{"compound": "V4InC2As", "space_group": "P-6m2", "system": "(11-20) surface, 4.5 Å film", "method": "PBEsol", "specific surface energy [J/m2]": 2.47}
{"compound": "Mg2Cd2PdPtCu6", "space_group": "R3m", "method": "r2SCAN", "atomic volume [Å3/atom]": 14.9}
{"compound": "tin bismuth sulfide SnBi4S7", "space_group": "P-3m1, trigonal", "system": "As at the S position (site 2 of 4), 1 out of 21", "method": "TASK", "total spin magnetic moment of the cell [Bohr magnetons]": 1, "highest spin moment of any atom [Bohr magnetons]": 0.210}
{"compound": "palladium nickel boride PdNi3B2", "space_group": "Fmm2, orthorhombic", "method": "SCAN+rVV10", "density of electronic states g(E) within roughly 0.2 eV on either side of the Fermi level [states/eV per atom]": 0.544}